a-SiO2 (4.1 OH/nm²), band of the rock of CH3 bonded to C (mixed with the C-C stretch of CH2 bonded to C and Si; wag of CH2 bonded to C and Si; the lower in wavenumber of 2 such; one mode per cell) at the reacting site before the step O-H* + O-Si(nPr)Cl2* → (O)2Si(nPr)Cl* + HCl (earlier: Si(nPr)Cl3 binds at O-H and loses Cl as HCl), computational cell 1.5 nm² in area
functional: GGA-PBEsol
remark: not checked against measurements; one small patch, and a learned potential made the glass
infrared intensity per cell for polarization perpendicular to the surface: 17 km/mol